Computed values

[r2SCAN+rVV10 shifted to the HSE06 gap] KTlAg2Cl6 in #146: long-wavelength refractive index = 1.96, high-frequency relative permittivity = 3.85, index of refraction n for 589 nm light = 2.15, birefringence in the long-wavelength limit = 0.009, double refraction for 589 nm light = 0.012, threshold energy for direct absorption of 1 per micrometer = 2.14 eV
[r2SCAN shifted to the HSE06 gap with spin–orbit coupling] Ba2BiScTi2O9 in Cmmm: long-wavelength refractive index = 2.42, high-frequency relative permittivity = 5.88, index of refraction n for 589 nm light = 2.56, birefringence in the long-wavelength limit = 0.028, double refraction for 589 nm light = 0.031, Abbe number V_d = 12
[r2SCAN shifted to the HSE06 gap] CsNpO2(CO3) in #194: long-wavelength refractive index = 1.67, high-frequency relative permittivity = 2.79, index of refraction n for 589 nm light = 1.69, birefringence in the long-wavelength limit = 0.121, double refraction for 589 nm light = 0.125, Abbe number V_d = 65
[r2SCAN+U shifted to the HSE06 gap] K3Ca2MoO6 in #12: long-wavelength refractive index = 1.95, high-frequency relative permittivity = 3.80, index of refraction n for 589 nm light = 2.04, birefringence in the long-wavelength limit = 0.097, double refraction for 589 nm light = 0.214, threshold energy for direct absorption of 1 per micrometer = 2.03 eV
[r2SCAN+rVV10 shifted to the HSE06 gap] ScAgPo2 in #164: long-wavelength refractive index = 3.87, high-frequency relative permittivity = 15.0, index of refraction n for 589 nm light = 3.98, birefringence in the long-wavelength limit = 0.222, double refraction for 589 nm light = 0.504, threshold energy for direct absorption of 1 per micrometer = 1.25 eV
[r2SCAN shifted to the HSE06 gap] MgP in #136: long-wavelength refractive index = 2.56, high-frequency relative permittivity = 6.55, index of refraction n for 589 nm light = 2.95, birefringence in the long-wavelength limit = 0.098, double refraction for 589 nm light = 0.126, threshold energy for direct absorption of 1 per micrometer = 2.12 eV
[r2SCAN+rVV10 shifted to the HSE06 gap] Tl2(SeH)I in #11: long-wavelength refractive index = 2.66, high-frequency relative permittivity = 7.09, index of refraction n for 589 nm light = 3.08, birefringence in the long-wavelength limit = 0.202, double refraction for 589 nm light = 0.458, threshold energy for direct absorption of 1 per micrometer = 2.17 eV
[r2SCAN+U+rVV10 shifted to the HSE06 gap] Rb3K3CrCl8 in #12: long-wavelength refractive index = 1.53, high-frequency relative permittivity = 2.33, index of refraction n for 589 nm light = 1.54, birefringence in the long-wavelength limit = 0.016, double refraction for 589 nm light = 0.017, Abbe number V_d = 52
[r2SCAN+rVV10 shifted to the HSE06 gap] RbBaBr3 in #62: long-wavelength refractive index = 1.74, high-frequency relative permittivity = 3.02, index of refraction n for 589 nm light = 1.77, birefringence in the long-wavelength limit = 0.010, double refraction for 589 nm light = 0.011, Abbe number V_d = 35
[r2SCAN shifted to the HSE06 gap] CaTiTeO6 in #163: long-wavelength refractive index = 1.94, high-frequency relative permittivity = 3.77, index of refraction n for 589 nm light = 1.98, birefringence in the long-wavelength limit = 0.131, double refraction for 589 nm light = 0.145, Abbe number V_d = 30
[r2SCAN shifted to the HSE06 gap] TlBa2YF8 in #119: long-wavelength refractive index = 1.60, high-frequency relative permittivity = 2.57, index of refraction n for 589 nm light = 1.62, birefringence in the long-wavelength limit = 0.002, double refraction for 589 nm light = 0.004, Abbe number V_d = 52
[r2SCAN shifted to the HSE06 gap] Dy2HfS5 in #62: long-wavelength refractive index = 2.77, high-frequency relative permittivity = 7.68, index of refraction n for 589 nm light = 2.99, birefringence in the long-wavelength limit = 0.052, double refraction for 589 nm light = 0.068, threshold energy for direct absorption of 1 per micrometer = 2.52 eV
[r2SCAN+U shifted to the HSE06 gap] CaV4O10 in #25: long-wavelength refractive index = 2.08, high-frequency relative permittivity = 4.34, index of refraction n for 589 nm light = 2.25, birefringence in the long-wavelength limit = 0.131, double refraction for 589 nm light = 0.125, threshold energy for direct absorption of 1 per micrometer = 1.69 eV
[r2SCAN+U shifted to the HSE06 gap] CrVO4 in #74: long-wavelength refractive index = 2.53, high-frequency relative permittivity = 6.38, index of refraction n for 589 nm light = 2.73, birefringence in the long-wavelength limit = 0.298, double refraction for 589 nm light = 0.389, threshold energy for direct absorption of 1 per micrometer = 2.62 eV
[r2SCAN+rVV10 shifted to the HSE06 gap] Na2ZnGe2Se6 in #140: long-wavelength refractive index = 2.44, high-frequency relative permittivity = 5.95, index of refraction n for 589 nm light = 2.63, birefringence in the long-wavelength limit = 0.275, double refraction for 589 nm light = 0.328, threshold energy for direct absorption of 1 per micrometer = 2.86 eV
[r2SCAN+rVV10 shifted to the HSE06 gap] Li4AuI5 in #160: long-wavelength refractive index = 1.97, high-frequency relative permittivity = 3.86, index of refraction n for 589 nm light = 2.16, birefringence in the long-wavelength limit = 0.057, double refraction for 589 nm light = 0.243, threshold energy for direct absorption of 1 per micrometer = 2.18 eV
[r2SCAN shifted to the HSE06 gap] LaP7 in #14: long-wavelength refractive index = 3.44, high-frequency relative permittivity = 11.8, index of refraction n for 589 nm light = 4.12, birefringence in the long-wavelength limit = 0.121, double refraction for 589 nm light = 0.388, threshold energy for direct absorption of 1 per micrometer = 1.66 eV
[r2SCAN shifted to the HSE06 gap] Sr3EuRhO6 in R-3c: long-wavelength refractive index = 2.12, high-frequency relative permittivity = 4.47, index of refraction n for 589 nm light = 2.27, birefringence in the long-wavelength limit = 0.311, double refraction for 589 nm light = 0.520, threshold energy for direct absorption of 1 per micrometer = 2.38 eV
[r2SCAN shifted to the HSE06 gap] KGd2CuMo4O16 in #15: long-wavelength refractive index = 2.24, high-frequency relative permittivity = 5.04, index of refraction n for 589 nm light = 2.57, birefringence in the long-wavelength limit = 0.223, double refraction for 589 nm light = 0.507, threshold energy for direct absorption of 1 per micrometer = 2.15 eV
[r2SCAN shifted to the HSE06 gap] BaNb2O6 in #162: long-wavelength refractive index = 2.00, high-frequency relative permittivity = 4.02, index of refraction n for 589 nm light = 2.05, birefringence in the long-wavelength limit = 0.087, double refraction for 589 nm light = 0.097, Abbe number V_d = 30
[r2SCAN shifted to the HSE06 gap] Na2AgPdCl6 in #1: long-wavelength refractive index = 2.62, high-frequency relative permittivity = 6.85, index of refraction n for 589 nm light = 1.71, birefringence in the long-wavelength limit = 0.187, double refraction for 589 nm light = 1.072, threshold energy for direct absorption of 1 per micrometer = 1.16 eV
[r2SCAN shifted to the HSE06 gap] Ag5(PO4)Se in #129: long-wavelength refractive index = 2.41, high-frequency relative permittivity = 5.79, index of refraction n for 589 nm light = 2.63, birefringence in the long-wavelength limit = 0.097, double refraction for 589 nm light = 0.125, threshold energy for direct absorption of 1 per micrometer = 1.72 eV
[r2SCAN shifted to the HSE06 gap] Rb2PtH4 in P42/mnm: long-wavelength refractive index = 1.73, high-frequency relative permittivity = 3.00, index of refraction n for 589 nm light = 1.78, birefringence in the long-wavelength limit = 0.011, double refraction for 589 nm light = 0.003, Abbe number V_d = 20
[r2SCAN shifted to the HSE06 gap] SrAsO3 in #8: long-wavelength refractive index = 1.76, high-frequency relative permittivity = 3.11, index of refraction n for 589 nm light = 1.79, birefringence in the long-wavelength limit = 0.137, double refraction for 589 nm light = 0.145, Abbe number V_d = 36